ωB97M-V/SMD//B3LYP-D4 with no outer waters run on aqueous-phase [CuF(OH)(H2O)3], square pyramidal, doublet finished: HOMO energy = -9.969 eV, LUMO energy (may be a diffuse state) = -0.035 eV, continuum solvation energy = -151.6 kJ/mol, dipole moment = 5.11 D
ωB97M-V/SMD//B3LYP-D4 with no outer waters run on [Fe(C2H3N3)2(H2O)4]³⁺ complex in water, octahedral, sextet, ligand bound by 2 ring N, protonated at ring N ×2; ligand, in any protonation state: 1,2,4-triazole finished: HOMO energy = -11.028 eV, LUMO energy (may be a diffuse state) = -2.487 eV, continuum solvation energy = -1592.2 kJ/mol, dipole moment (about the center of mass) = 5.25 D
ωB97M-V/SMD//B3LYP-D4 with no outer waters run on aqueous [CrO2Cl2(H2O)2], distorted octahedral, singlet finished: HOMO energy = -10.914 eV, LUMO energy (may be a diffuse state) = -2.326 eV, continuum solvation energy = -75.4 kJ/mol, dipole moment = 8.67 D
ωB97M-V/SMD//B3LYP-D4 with no outer waters run on [Co(NH3)4(H2O)2]³⁺ complex in water, singlet state, octahedral geometry finished: HOMO energy = -12.530 eV, LUMO energy (may be a diffuse state) = -0.466 eV, continuum solvation energy = -1903.4 kJ/mol, dipole moment (about the center of mass) = 3.52 D
ωB97M-V/SMD//B3LYP-D4 with no outer waters run on aqueous [InCl(OH)(H2O)4]⁺ ion, singlet state, octahedral geometry finished: HOMO energy = -10.775 eV, LUMO energy (may be a diffuse state) = 0.032 eV, continuum solvation energy = -368.7 kJ/mol, dipole moment (about the center of mass) = 8.25 D
ωB97M-V/SMD//B3LYP-D4 with no outer waters run on aqueous-phase [Mo(OH)(H2O)5]2+, quartet state, octahedral geometry finished: HOMO energy = -8.448 eV, LUMO energy (may be a diffuse state) = 0.310 eV, continuum solvation energy = -969.6 kJ/mol, dipole moment (about the center of mass) = 10.19 D
ωB97M-V/SMD//B3LYP-D4 with no outer waters run on aqueous-phase [Ni(NH2OH)(H2O)5]2+, octahedral, triplet, ligand bound by 1 amine N, protonated at O on N; ligand, in any protonation state: hydroxylamine finished: HOMO energy = -10.611 eV, LUMO energy (may be a diffuse state) = 0.433 eV, continuum solvation energy = -885.2 kJ/mol, dipole moment (about the center of mass) = 4.43 D
ωB97M-V/SMD//B3LYP-D4 with no outer waters run on aqueous-phase [Ni(HO2)3(H2O)3]−, octahedral, triplet, ligand bound by 3 O, protonated at O ×3; ligand, in any protonation state: peroxide finished: HOMO energy = -8.381 eV, LUMO energy (may be a diffuse state) = 0.812 eV, continuum solvation energy = -394.0 kJ/mol, dipole moment (about the center of mass) = 13.41 D
ωB97M-V/SMD//B3LYP-D4 with no outer waters run on aqueous-phase [Co(NH3)2(H2O)4]2+, quartet state, octahedral geometry finished: HOMO energy = -9.973 eV, LUMO energy (may be a diffuse state) = 0.431 eV, continuum solvation energy = -868.7 kJ/mol, dipole moment (about the center of mass) = 3.70 D
ωB97M-V/SMD//B3LYP-D4 with no outer waters run on aqueous [Pb(NH2OH)(OH)(H2O)4]⁺ ion, distorted pentagonal pyramidal, singlet, ligand bound by 1 amine N, protonated at O on N; ligand, in any protonation state: hydroxylamine finished: HOMO energy = -9.797 eV, LUMO energy (may be a diffuse state) = 0.598 eV, continuum solvation energy = -338.5 kJ/mol, dipole moment (about the center of mass) = 10.34 D
ωB97M-V/SMD//B3LYP-D4 with no outer waters run on aqueous-phase [Ta(H2NSO3)(OH)4(H2O)], distorted octahedral, singlet, ligand bound by 1 sulfuryl O; ligand, in any protonation state: sulfamate finished: HOMO energy = -10.697 eV, LUMO energy (may be a diffuse state) = 0.610 eV, continuum solvation energy = -173.2 kJ/mol, dipole moment = 13.24 D
ωB97M-V/SMD//B3LYP-D4 with no outer waters run on aqueous-phase [Cd(C2H6O7P2)(H2O)4], octahedral, singlet, ligand bound by 2 phosphoryl O, protonated at alcohol O and phosphoryl O ×2; ligand, in any protonation state: 1-hydroxyethane-1,1-diphosphonate finished: HOMO energy = -9.692 eV, LUMO energy (may be a diffuse state) = 0.439 eV, continuum solvation energy = -230.3 kJ/mol, dipole moment = 15.86 D
ωB97M-V/SMD//B3LYP-D4 with no outer waters run on aqueous [Pt(NH3)3(H2O)]²⁺, square planar, singlet finished: HOMO energy = -9.840 eV, LUMO energy (may be a diffuse state) = 0.628 eV, continuum solvation energy = -884.7 kJ/mol, dipole moment (about the center of mass) = 2.42 D
ωB97M-V/SMD//B3LYP-D4 with no outer waters run on aqueous [Ag(SO4)(H2O)3]⁻, distorted tetrahedral, singlet, ligand bound by 1 sulfuryl O; ligand, in any protonation state: sulfate (remark: a structure keeps a stray imaginary mode) finished: HOMO energy = -9.315 eV, LUMO energy (may be a diffuse state) = 0.418 eV, continuum solvation energy = -411.5 kJ/mol, dipole moment (about the center of mass) = 22.04 D
ωB97M-V/SMD//B3LYP-D4 with no outer waters run on aqueous-phase [La(C5H7O2)(H2O)7]2+, tricapped trigonal prismatic, singlet, ligand bound by 2 carbonyl O; ligand, in any protonation state: acetylacetonate finished: HOMO energy = -8.742 eV, LUMO energy (may be a diffuse state) = 0.285 eV, continuum solvation energy = -842.2 kJ/mol, dipole moment (about the center of mass) = 11.24 D
ωB97M-V/SMD//B3LYP-D4 with no outer waters run on aqueous [Ni(C2H4NO2)(H2O)4]⁺ ion, octahedral, triplet, ligand bound by 1 amine N and 1 carboxyl O; ligand, in any protonation state: glycinate finished: HOMO energy = -9.726 eV, LUMO energy (may be a diffuse state) = 0.497 eV, continuum solvation energy = -411.3 kJ/mol, dipole moment (about the center of mass) = 16.74 D
ωB97M-V/SMD//B3LYP-D4 with no outer waters run on aqueous [In(C3H4N2)(OH)(H2O)4]²⁺, octahedral, singlet, ligand bound by 1 ring N, protonated at ring N; ligand, in any protonation state: imidazole finished: HOMO energy = -9.609 eV, LUMO energy (may be a diffuse state) = 0.094 eV, continuum solvation energy = -867.2 kJ/mol, dipole moment (about the center of mass) = 7.00 D
ωB97M-V/SMD//B3LYP-D4 with no outer waters run on aqueous-phase [RuO2F(OH)2]−, TBP geometry, singlet (remark: a closed shell was kept, though an open one is lower) finished: HOMO energy = -9.733 eV, LUMO energy (may be a diffuse state) = -1.597 eV, continuum solvation energy = -256.0 kJ/mol, dipole moment (about the center of mass) = 3.34 D
ωB97M-V/SMD//B3LYP-D4 with no outer waters run on aqueous-phase [CrCl4(H2O)2]−, quartet state, octahedral geometry finished: HOMO energy = -9.483 eV, LUMO energy (may be a diffuse state) = -0.153 eV, continuum solvation energy = -298.9 kJ/mol, dipole moment (about the center of mass) = 14.41 D
ωB97M-V/SMD//B3LYP-D4 with no outer waters run on aqueous [Ni(C6H15NO3)(H2O)2]²⁺, octahedral, triplet, ligand bound by 3 alcohol OH and 1 amine N, protonated at coordinated alcohol O ×3; ligand, in any protonation state: triethanolamine finished: HOMO energy = -9.764 eV, LUMO energy (may be a diffuse state) = 0.533 eV, continuum solvation energy = -794.4 kJ/mol, dipole moment (about the center of mass) = 3.85 D
ωB97M-V/SMD//B3LYP-D4 with no outer waters run on [Hf(C6H5O7)(OH)3]²⁻ in aqueous solution, distorted octahedral, singlet, ligand bound by 1 alcohol OH and 2 carboxyl O, protonated at coordinated alcohol O; ligand, in any protonation state: citrate finished: HOMO energy = -9.700 eV, LUMO energy (may be a diffuse state) = 0.845 eV, continuum solvation energy = -733.8 kJ/mol, dipole moment (about the center of mass) = 8.72 D
ωB97M-V/SMD//B3LYP-D4 with no outer waters run on aqueous [Fe(NH3)(OH)(H2O)3]⁺ ion, trigonal bipyramidal, quintet finished: HOMO energy = -8.474 eV, LUMO energy (may be a diffuse state) = 0.494 eV, continuum solvation energy = -362.9 kJ/mol, dipole moment (about the center of mass) = 8.77 D
ωB97M-V/SMD//B3LYP-D4 with no outer waters run on aqueous-phase [RuOF5]−, singlet state, octahedral geometry (remark: a closed shell was kept, though an open one is lower) finished: HOMO energy = -11.279 eV, LUMO energy (may be a diffuse state) = -3.156 eV, continuum solvation energy = -219.7 kJ/mol, dipole moment (about the center of mass) = 4.79 D
ωB97M-V/SMD//B3LYP-D4 with no outer waters run on aqueous-phase [WO2F3(H2O)]−, singlet state, distorted octahedral geometry finished: HOMO energy = -10.706 eV, LUMO energy (may be a diffuse state) = 0.763 eV, continuum solvation energy = -284.5 kJ/mol, dipole moment (about the center of mass) = 6.87 D